Calculated properties

ZrSnSe4 (Imma) by DFT (PBEsol) => density of states within about 0.4 eV of the Fermi level 0.290 states/eV per atom